Computed values

When BaO$_{8}$Se$_{2}$Sr (R$\bar{3}$, rhombohedral) is calculated with MS-PBEl, the directional harmonic mean hole mass ⟨1/m$_{h}$*⟩⁻¹ is 3.153 m_e.
We ran PBEsol on Al$_{4}$As$_{4}$BiGa (I$\bar{4}$m2, tetragonal) (remark: doubtful) and found that its directional harmonic mean hole mass ⟨1/m$_{h}$*⟩⁻¹ is 0.308 m_e.
When In2Ga2S2TeSe (Pm) is calculated with LDA, the directional harmonic mean hole mass ⟨1/m$_{h}$*⟩⁻¹ is 0.486 m_e.
We ran PBEsol on Mg2TiGeO6 (C2/m) and found that its directional harmonic mean hole mass ⟨1/m$_{h}$*⟩⁻¹ is 0.975 m_e, its Hill-averaged shear modulus G$_{H}$ is 78.03 GPa, its Hill-averaged Young's modulus is 203.7 GPa, its Poisson's ratio (Voigt–Reuss–Hill average) is 0.305 and its longitudinal wave speed c$_{L}$ in a polycrystal is 7.714 km/s.
When Cd4HgSeTe4 (I-4m2) is calculated with SOGGA (remark: doubtful: the gap is so narrow that the bands may be inverted), the directional harmonic mean hole mass ⟨1/m$_{h}$*⟩⁻¹ is 0.074 m_e.
We ran HLE17 on Al$_{2}$NP (Pmc2$_{1}$, orthorhombic) and found that its directional harmonic mean hole mass ⟨1/m$_{h}$*⟩⁻¹ is 0.553 m_e.
We ran PBEsol on FLi$_{6}$O$_{5}$P (F$\bar{4}$3m, cubic) (remark: doubtful) and found that its directional harmonic mean hole mass ⟨1/m$_{h}$*⟩⁻¹ is 3.785 m_e.
We ran r2SCAN on AlGaS$_{4}$Sr (P4/nbm, tetragonal) and found that its directional harmonic mean hole mass ⟨1/m$_{h}$*⟩⁻¹ is 0.905 m_e.
When CsN$_{2}$P (Fd$\bar{3}$m, cubic) is calculated with HSE06 (remark: doubtful), the directional harmonic mean hole mass ⟨1/m$_{h}$*⟩⁻¹ is 0.667 m_e.
When Ca$_{4}$O$_{7}$SeSn$_{2}$ (Pm, monoclinic) is calculated with PBEsol (remark: doubtful), the directional harmonic mean hole mass ⟨1/m$_{h}$*⟩⁻¹ is 0.359 m_e.
When LaFClI (R3m) is calculated with PBEsol+D3, the directional harmonic mean hole mass ⟨1/m$_{h}$*⟩⁻¹ is 0.785 m_e.
When CsCuI$_{2}$ (P4/nmm, tetragonal) is calculated with r2SCAN+D4, the directional harmonic mean hole mass ⟨1/m$_{h}$*⟩⁻¹ is 0.718 m_e.
We ran PBEsol on Mg$_{4}$N$_{6}$NbTa (C2, monoclinic) and found that its directional harmonic mean hole mass ⟨1/m$_{h}$*⟩⁻¹ is 0.507 m_e, its Hill-averaged shear modulus G$_{H}$ is 139.8 GPa, its Hill-averaged Young's modulus is 337.7 GPa, its highest Γ-point phonon frequency of the simulation cell is 707.4 cm-1, its Poisson's ratio (Voigt–Reuss–Hill average) is 0.208 and its longitudinal wave speed c$_{L}$ in a polycrystal is 7.883 km/s.
When AlGa$_{4}$Sb$_{6}$Sc (P3m1, trigonal) is calculated with PBEsol, the directional harmonic mean hole mass ⟨1/m$_{h}$*⟩⁻¹ is 0.141 m_e.
When Na2PbGeS4 (I-42m) is calculated with PBEsol, the directional harmonic mean hole mass ⟨1/m$_{h}$*⟩⁻¹ is 0.877 m_e and the highest Γ-point phonon frequency of the simulation cell is 373.0 cm-1.
We ran TASK on Ag$_{4}$Te$_{4}$Ti (I$\bar{4}$2m, tetragonal) and found that its directional harmonic mean hole mass ⟨1/m$_{h}$*⟩⁻¹ is 0.737 m_e.
When ISbSr$_{2}$ (R$\bar{3}$m, rhombohedral) is calculated with WC, the directional harmonic mean hole mass ⟨1/m$_{h}$*⟩⁻¹ is 0.472 m_e.
When CaMgHfZrN4 (P2/m) is calculated with LDA, the directional harmonic mean hole mass ⟨1/m$_{h}$*⟩⁻¹ is 0.390 m_e and the mixing enthalpy with respect to P2/m Mg$_{2}$HfZrN$_{4}$ and P2/m Ca$_{2}$HfZrN$_{4}$ is 39.04 meV/atom.
When ScAlO3 (R-3) is calculated with r2SCAN (remark: doubtful), the directional harmonic mean hole mass ⟨1/m$_{h}$*⟩⁻¹ is 2.022 m_e.
We ran PBEsol on Cd$_{4}$S$_{5}$Zn (R3m, rhombohedral) and found that its directional harmonic mean hole mass ⟨1/m$_{h}$*⟩⁻¹ is 0.306 m_e.
We ran rev-vdW-DF2 on HSbSi (R3m, rhombohedral) (remark: doubtful: two programs disagree under rev-vdW-DF2) and found that its directional harmonic mean hole mass ⟨1/m$_{h}$*⟩⁻¹ is 0.832 m_e.
We ran PBEsol on Ge$_{4}$S$_{4}$SeTe (P1, triclinic) and found that its directional harmonic mean hole mass ⟨1/m$_{h}$*⟩⁻¹ is 0.915 m_e, its Hill-averaged shear modulus G$_{H}$ is 4.76 GPa, its Hill-averaged Young's modulus is 12.21 GPa, its highest Γ-point phonon frequency of the simulation cell is 401.2 cm-1, its Poisson's ratio (Voigt–Reuss–Hill average) is 0.283 and its longitudinal wave speed c$_{L}$ in a polycrystal is 2.208 km/s.
We ran r2SCAN on As$_{3}$Ca$_{2}$Cd$_{2}$K (R$\bar{3}$m, rhombohedral) (remark: doubtful: the gap is so narrow that the bands may be inverted) and found that its directional harmonic mean hole mass ⟨1/m$_{h}$*⟩⁻¹ is 0.064 m_e.
When Cd2SnS2Te (P3m1) is calculated with r2SCAN+D3(BJ), the directional harmonic mean hole mass ⟨1/m$_{h}$*⟩⁻¹ is 0.340 m_e.
We ran r2SCAN on Cd$_{4}$STe$_{4}$Zn (R3m, rhombohedral) and found that its directional harmonic mean hole mass ⟨1/m$_{h}$*⟩⁻¹ is 0.251 m_e.
When RbScCdF6 (P312) is calculated with PBEsol (remark: doubtful), the directional harmonic mean hole mass ⟨1/m$_{h}$*⟩⁻¹ is 7.275 m_e.
When Ge$_{5}$Se$_{5}$SnTe (P3m1, trigonal) is calculated with TPSS, the directional harmonic mean hole mass ⟨1/m$_{h}$*⟩⁻¹ is 0.424 m_e.
When Mg$_{4}$PbSeTe$_{4}$ (I4/mmm, tetragonal) is calculated with r2SCAN, the directional harmonic mean hole mass ⟨1/m$_{h}$*⟩⁻¹ is 0.321 m_e.
When Na$_{2}$Se$_{4}$SnZn (I$\bar{4}$2m, tetragonal) is calculated with PBEsol, the directional harmonic mean hole mass ⟨1/m$_{h}$*⟩⁻¹ is 1.310 m_e, the Hill-averaged shear modulus G$_{H}$ is 4.96 GPa, the Hill-averaged Young's modulus is 14.16 GPa, the second-order elastic constant C$_{11}$ is 38.08 GPa, the second-order elastic constant C$_{12}$ is 34.58 GPa and the second-order elastic constant C$_{13}$ is 24.49 GPa.
We ran r2SCAN on AlCaGaSe$_{4}$ (Ama2, orthorhombic) (remark: doubtful) and found that its directional harmonic mean hole mass ⟨1/m$_{h}$*⟩⁻¹ is 0.633 m_e.
When CdS$_{3}$Si (R$\bar{3}$, rhombohedral) is calculated with PBEsol+D3(BJ), the directional harmonic mean hole mass ⟨1/m$_{h}$*⟩⁻¹ is 0.614 m_e.
We ran r2SCAN on AgCdAsS4 (I-4) and found that its directional harmonic mean hole mass ⟨1/m$_{h}$*⟩⁻¹ is 1.327 m_e.